{"compound": "the gas-phase reaction Mo(cyclo[CH2CHCHCHCHCHCH])(CO)2 + HOSiH2OSiH2OH → MoH(cyclo[CH2CHCHCHCHCHCH])(OSiH2OSiH2OH)(CO)2", "system": "second reactant: a molecular model of a pair of neighbouring silanols; surface modeled: silica", "method": "r2SCAN-D4//ωB97X-D3(BJ)", "remark": "not checked against measurements; a proton relay through the neighboring OH wasn't searched, and can be far lower", "enthalpy of the singlet transition state relative to the separated reactants at 298 K [kJ mol⁻¹]": -30.4}